Relaxed structures from a DFT study of Ag on Ga's site in Ga2O3 (C2/m); on the Ga site with 6 O at 1.94 to 2.07 Å

They can include metastable forms, forms that only their symmetry keeps from distorting, and reference structures, such as a clean host or a free molecule. Many lattices were held, and may come from another functional. Learned potentials proposed many of the starting structures, and made any amorphous part.

A supercell with the defect (1 Ag, 67 Ga and 102 O atoms, charge +2), relaxed in r2SCAN:
170
Lattice="-3.3507 -4.5598 -11.2842 -1.3888 -12.1593 5.641 -10.8679 6.0797 -5.6454" pbc="T T T"
Ga -13.524 1.517 -15.264
O -13.047 -4.558 -13.487
O -13.056 -1.519 -13.491
O -13.044 1.52 -13.492
Ga -10.17 -0.014 -12.952
Ga -10.169 -3.044 -12.947
O -9.167 -1.526 -12.66
O -9.182 -4.567 -12.643
Ga -13.406 -6.075 -12.33
Ga -13.39 -3.039 -12.331
Ga -13.387 0.002 -12.334
O -11.511 -6.083 -11.633
O -5.389 -4.568 -11.641
O -11.503 -3.042 -11.639
O -11.502 0.002 -11.646
O -13.581 -7.599 -10.925
O -7.443 -6.09 -10.942
O -13.565 -4.56 -10.933
O -7.439 -3.047 -10.936
O -13.556 -1.518 -10.936
Ga -5.55 -6.082 -10.26
Ga -11.685 -10.644 -10.245
Ga -11.703 -7.596 -10.246
Ga -11.681 -4.55 -10.249
Ga -5.561 -3.051 -10.236
Ga -11.671 -1.518 -10.241
Ga -11.683 1.514 -10.243
O -9.786 -7.601 -9.882
O -3.652 -6.084 -9.909
O -9.768 -4.558 -9.883
O -9.764 -1.517 -9.912
O -9.763 1.519 -9.933
Ga -8.787 -9.116 -9.674
Ga -8.788 -6.086 -9.675
Ga -8.767 -3.032 -9.629
Ga -8.773 -0.001 -9.612
O -12.031 -12.157 -9.082
O -12.04 -9.121 -9.086
O -5.94 -7.603 -9.102
O -12.042 -6.075 -9.087
O -5.943 -4.579 -9.076
O -12.032 -3.038 -9.082
O -5.923 -1.53 -9.08
O -12.027 0.002 -9.083
O -12.015 3.039 -9.091
O -8.288 -12.178 -7.857
O -8.288 -9.153 -7.855
O -8.294 -6.047 -7.853
O -8.291 -3.022 -7.851
O -8.293 0.016 -7.845
Ga -5.378 -7.6 -7.373
Ga -5.44 -13.679 -7.307
Ga -5.441 -10.642 -7.308
Ga -11.601 -9.166 -7.319
Ga -11.602 -6.034 -7.32
Ga -5.45 -4.562 -7.307
Ga -11.566 -3.024 -7.308
Ga -5.451 -1.524 -7.305
Ga -11.561 0.005 -7.305
Ga -11.566 3.041 -7.31
O -10.604 -7.6 -7.076
O -4.449 -12.156 -7.009
O -10.555 -10.645 -7.02
O -4.442 -9.123 -7.008
O -4.443 -6.075 -7.007
O -10.562 -4.552 -7.015
O -4.457 -3.046 -7.011
O -10.561 -1.513 -7.014
O -10.563 1.526 -7.022
O -10.565 4.562 -7.034
Ga -8.654 -13.712 -6.699
Ga -8.664 -10.722 -6.675
Ga -8.672 -4.478 -6.672
Ga -2.548 -3.041 -6.695
Ga -8.659 -1.49 -6.686
Ga -8.662 1.528 -6.674
Ag -8.668 -7.6 -6.62
O -6.778 -13.68 -6
O -6.785 -10.619 -5.997
O -12.902 -9.117 -6.007
O -6.751 -7.598 -6.027
O -12.904 -6.086 -6.006
O -6.791 -4.58 -5.995
O -6.782 -1.524 -5.993
O -6.779 1.525 -5.991
O -8.828 -12.157 -5.285
O -8.831 -9.135 -5.269
O -8.834 -6.064 -5.267
O -2.693 -4.557 -5.292
O -8.835 -3.042 -5.278
O -2.709 -1.525 -5.29
O -8.832 0.005 -5.283
O -8.828 3.047 -5.285
Ga -6.94 -12.183 -4.593
Ga -6.89 -9.16 -4.552
Ga -13.091 -7.6 -4.605
Ga -6.892 -6.043 -4.554
Ga -6.942 -3.019 -4.593
Ga -6.947 0.009 -4.587
Ga -6.937 3.04 -4.593
O -5.048 -15.208 -4.267
O -5.043 -12.155 -4.269
O -5.01 -9.12 -4.279
O -11.156 -7.597 -4.328
O -5.011 -6.086 -4.281
O -11.159 -4.549 -4.288
O -5.041 -3.049 -4.269
O -11.17 -1.51 -4.268
O -5.041 -0.003 -4.273
O -11.169 1.524 -4.267
Ga -4.057 -13.684 -3.98
Ga -4.02 -10.652 -3.978
Ga -4.003 -7.603 -3.975
Ga -4.022 -4.555 -3.988
Ga -10.174 -3.024 -3.966
Ga -4.048 -1.522 -3.987
Ga -10.169 0.006 -3.977
Ga -10.163 3.04 -3.984
Ga -10.217 -9.114 -3.934
Ga -10.223 -6.074 -3.934
O -7.274 -7.6 -3.469
O -7.32 -10.649 -3.436
O -7.316 -4.552 -3.435
O -7.307 -1.516 -3.434
O -7.299 1.526 -3.433
O -3.576 -13.683 -2.208
O -3.559 -10.648 -2.206
O -9.68 -9.106 -2.197
O -3.558 -7.605 -2.203
O -9.684 -6.079 -2.196
O -3.564 -4.569 -2.213
O -9.696 -3.038 -2.198
O -3.564 -1.527 -2.217
O -3.555 1.504 -2.217
Ga -6.838 -10.644 -1.651
Ga -6.831 -7.602 -1.67
Ga -6.836 -4.557 -1.653
Ga -6.832 -1.522 -1.662
O -5.842 -12.163 -1.381
O -5.833 -9.124 -1.4
O -5.837 -6.08 -1.385
O -11.962 -4.561 -1.381
O -5.836 -3.044 -1.364
Ga -3.936 -12.165 -1.052
Ga -3.923 -9.127 -1.052
Ga -3.923 -6.088 -1.055
Ga -3.918 -3.047 -1.07
Ga -3.921 -0.01 -1.062
Ga -10.056 -7.593 -1.022
Ga -10.062 -4.553 -1.035
O -2.033 -9.123 -0.358
O -8.158 -7.592 -0.358
O -2.034 -6.078 -0.357
O -2.037 -3.043 -0.367
O -8.166 -4.559 -0.347
O -4.092 -10.646 0.347
O -4.091 -7.6 0.346
O -4.092 -4.56 0.341
O -10.223 -6.078 0.358
Ga -2.212 -10.633 1.041
Ga -2.207 -7.599 1.042
Ga -2.198 -4.565 1.022
O -6.418 -9.122 1.363
O -6.418 -6.081 1.39
Ga -5.428 -10.646 1.652
Ga -5.418 -7.609 1.651
O -2.539 -12.159 2.196
O -2.558 -9.118 2.201
O -2.587 -6.069 2.206
Ga -2.094 -12.159 3.978
